{"formula": "monoclinic La₃YSn₄", "sg": "Cm", "xc": "r²SCAN+SOC", "density of states N(E) averaged over approximately E_F ± 0.4 eV [states/eV per atom]": 0.674, "excess enthalpy over a mechanical mixture of Cmcm LaSn and Cmcm YSn [meV per atom]": 17.78}
{"formula": "tetragonal Ba₄P₂S", "sg": "I4₁/amd", "case": "neutral Ba monovacancy (V_Ba), calculated in a cell of 28 atoms", "xc": "MVS", "total magnetization of the cell [Bohr magnetons]": 1.986}
{"formula": "trigonal PtCu₂Al₂", "sg": "P3m1", "case": "neutral Pt monovacancy (V_Pt), calculated in a cell of 30 atoms", "xc": "r²SCAN+SOC", "density of states N(E) averaged over approximately E_F ± 0.4 eV [states/eV per atom]": 0.341}
{"formula": "tetragonal Y₃Co₂Ni(110) surface", "sg": "P4/mmm", "case": "d_slab = 7.0 Å", "xc": "r²SCAN+rVV10", "E_vac − E_F [eV]": 3.69}
{"formula": "triclinic Ca₂Au₈Sn", "sg": "P1̄", "case": "neutral Au monovacancy (V_Au) (next to 4 Au and 2 Sn), calculated in a cell of 33 atoms", "xc": "GGA-PBEsol", "density of states N(E) averaged over approximately E_F ± 0.4 eV [states/eV per atom]": 0.341}
{"formula": "orthorhombic Th₄N₂Bi₂SO", "sg": "C222", "xc": "LAK", "enthalpy of formation [eV per atom]": -1.89}
{"formula": "triclinic Cd₂SnSe₂S₂", "sg": "P1", "xc": "GGA-PBEsol", "atomic volume [A^3/atom]": 26.2}
{"formula": "rhombohedral Rh₃S₈", "sg": "R3̄", "xc": "PET-MAD-S 1.6 (machine-learned potential)", "atomic volume [A^3/atom]": 16.6}
{"formula": "tetragonal AgCd₂InS₄", "sg": "I4̄2m", "case": "Pb at the In position (Pb_In), 1 in every 5 substituted", "xc": "GGA-PBEsol", "substitutional energy [eV]": 1.38}
{"formula": "4H-ZnS", "case": "C at the S position (C_S) (site 1 of 2), 1 in every 16 substituted", "xc": "GGA-PBEsol", "remark": "doubtful", "total magnetization of the cell [Bohr magnetons]": 0.177, "maximum site-projected spin moment [Bohr magnetons]": 0.054}
{"formula": "tetragonal Pd₇BiTe₂(100) surface", "sg": "I4/mmm", "case": "d_slab = 8.7 Å", "xc": "r²SCAN", "average distance from each atom to its closest neighbor [Å]": 2.657, "film thickness (nucleus to nucleus) [Å]": 7.779, "minimum interatomic distance [Å]": 2.605}
{"formula": "SC16 GaAs", "case": "Be at the Ga position (Be_Ga), 1 in every 32 substituted", "xc": "r²SCAN+SOC", "remark": "doubtful: it includes the strain energy of another functional's geometry", "substitutional energy [eV]": 0.54}
{"formula": "MgEr2", "sg": "I4/mmm", "xc": "MACE-MPA-0 (machine-learned potential)", "atomic volume [A^3/atom]": 28.1}
{"formula": "tetragonal Sc₅CN₄(001) surface", "sg": "I4/m", "case": "d_slab = 6.7 Å", "xc": "GGA-PBEsol", "E_vac − E_F [eV]": 4.11}
{"formula": "monoclinic La₂Zn₅Sn", "sg": "P2₁/m", "case": "Ca at the La position (Ca_La) (15-fold site), 1 in every 8 substituted", "xc": "r²SCAN", "cell length a [Å]": 4.519, "b lattice parameter [Å]": 9.109, "c [Å]": 8.629, "average bond length at the dopant site (15 nearest neighbors) [Å]": 3.231, "ΔV/V (per-atom volumes) [%]": -0.753}
{"formula": "Ba2Ca7Se3Te6", "sg": "Cm", "xc": "r²SCAN", "enthalpy of formation [eV per atom]": -2.04}
{"formula": "monoclinic FeTa₂S₆", "sg": "C2/m", "xc": "HSE", "remark": "doubtful: it includes the strain energy of another functional's geometry", "enthalpy of formation [eV per atom]": -0.92}
{"formula": "hexagonal LaPdNi₃B", "sg": "P6/mmm", "xc": "r²SCAN+rVV10+SOC", "density of states N(E) averaged over approximately E_F ± 0.4 eV [states/eV per atom]": 0.442}
{"formula": "tetragonal ordered In₀.₅Ga₀.₂₅Al₀.₂₅N", "sg": "P4̄2m", "case": "neutral Al on the In site (Al_In), calculated in a cell of 32 atoms", "xc": "LDA", "calculated widest band gap in the vicinity of the Fermi level [eV]": 0.908, "calculated gap between the highest occupied and lowest unoccupied levels [eV]": 0.908}
{"formula": "monoclinic MoOCl₃", "sg": "C2", "xc": "HISS", "calculated gap between the highest occupied and lowest unoccupied levels [eV]": 2.452}
{"formula": "tetragonal Y₂CoNiB₂N₂", "sg": "P4̄m2", "case": "neutral Ni monovacancy (V_Ni), calculated in a cell of 32 atoms", "xc": "LDA", "density of states N(E) averaged over approximately E_F ± 0.4 eV [states/eV per atom]": 0.329}
{"formula": "rhombohedral Co₂PtNi₂(101̄1) surface", "sg": "R3̄m", "case": "d_slab = 6.7 Å", "xc": "LDA", "remark": "doubtful: it includes the strain energy of another functional's geometry", "surface formation energy [J m⁻²]": 2.84}
{"formula": "hexagonal Ba₃CaRu₂O₉", "sg": "P6₃/mmc", "case": "Bi at the Ru position (Bi_Ru), 1 in every 4 substituted", "xc": "r²SCAN+rVV10", "remark": "not the ground state; doubtful: it includes the strain energy of another functional's geometry", "substitutional energy [eV]": 1.09}
{"formula": "NaYP2S6", "sg": "P-1", "case": "neutral P vacancy (site 1 of 2), 40-atom cell", "xc": "GGA-PBEsol", "total magnetization of the cell [Bohr magnetons]": 1, "maximum site-projected spin moment [Bohr magnetons]": 0.181}
{"formula": "Pt5AuZn2", "sg": "Pbam", "case": "neutral Au-on-Pt antisite (site 1 of 3), 32-atom cell", "xc": "r²SCAN", "density of states N(E) averaged over approximately E_F ± 0.4 eV [states/eV per atom]": 0.686}
{"formula": "triclinic HfZrNbVN₄", "sg": "P1", "xc": "SOGGA", "density of states N(E) averaged over approximately E_F ± 0.4 eV [states/eV per atom]": 0.312, "excess enthalpy over a mechanical mixture of Cm Hf₂NbVN₄ and Cm Zr₂NbVN₄ [meV per atom]": 0.631}
{"formula": "Y₆Al₂C", "case": "thin film exposing the (111) face, slab thickness of about 11 Å, indexed in the ordered cell, Al atoms nearest the surface replaced with Sn", "xc": "GGA-PBEsol", "calculated bandgap energy [eV]": 0.00}
{"formula": "trigonal ZrNiAuAl(112̄0) surface", "sg": "P3̄m1", "case": "d_slab = 10.6 Å", "xc": "HSE", "calculated bandgap energy [eV]": 0.00}
{"formula": "CaLa2ZrO6", "sg": "P21/c", "case": "(010) surface, 6.0 Å film", "xc": "GGA-PBEsol", "surface formation energy [J m⁻²]": 1.01}
{"formula": "tetragonal Zn₂PBr", "sg": "I4̄2d", "case": "neutral H interstitial (Hᵢ), 32-atom supercell, elemental reference states", "xc": "r²SCAN", "energy of formation [eV]": 1.81}
{"formula": "orthorhombic BaZnO₂(010) surface", "sg": "Pna2₁", "case": "d_slab = 11.0 Å", "xc": "r²SCAN", "ionization potential [eV]": 3.80}
{"formula": "Ta2CoAl3", "sg": "R-3m", "xc": "AM05", "density of states N(E) averaged over approximately E_F ± 0.4 eV [states/eV per atom]": 0.754}